Q: What does r2SCAN give for amorphous Ge$_{12}$Sb$_{34}$Se$_{54}$ (remark: a learned potential made the glass)?
A: The ε$_s$ is 22.819.

Q: What does r2SCAN give for amorphous 45.4ZrO$_2$·25.8HfO$_2$·25.8TiO$_2$·3.1Ta$_2$O$_5$ (remark: a learned potential made the glass)?
A: The ε$_s$ is 22.284.